Simulation summary

RhPt2 in I4/mmm, Pd substituting for Rh, 1 in 9 by r2SCAN meta-GGA (remark: doubtful: it includes the strain energy of another functional's geometry) → energy of substitution 0.06 eV
GaInScZr in P4mm, #99 by DFT (PBEsol) → elastic tensor component C$_{33}$ 143.2 GPa, elastic tensor component C$_{44}$ 71.11 GPa, Poisson's ratio from the Hill-averaged bulk and shear moduli 0.278, longitudinal sound velocity v$_{l}$ (polycrystalline) 4.833 km/s, aggregate shear-wave velocity V$_{S}$ 2.681 km/s, θ$_{D}$^el 329.3 K
AuNi$_{4}$Sn in C2/m, #12 by BEEF-vdW → DOS within ~0.4 eV of E$_{F}$ 1.197 states/eV per atom
(100)-oriented ThCr2Si2-type As$_{2}$Rh$_{2}$Sr surface, 6.0-Å-thick slab by r2SCAN meta-GGA → γ$_{surf}$ 1.11 J/m²
Ru5Pt2 in Immm, (010) surface, 3.8 Å film by r2SCAN meta-GGA → γ$_{surf}$ 2.85 J/m²
Mg2MnI3Br3 in P1 by rVV10 → average volume per atom 30.9 Å^3/atom
(100)-oriented Br$_{2}$CaClNa surface in Cmcm, #63, 8.2-Å-thick slab by r2SCAN+D3(BJ) (remark: doubtful: it includes the strain energy of another functional's geometry) → γ$_{surf}$ 0.49 J/m²
(001)-oriented GeMnSc surface in I4/mmm, #139, 20.1-Å-thick slab by HSE06 hybrid DFT (remark: doubtful: the cells may be in different spin or electronic states, so their differences needn't come from the stated change) → workfunction 2.83 eV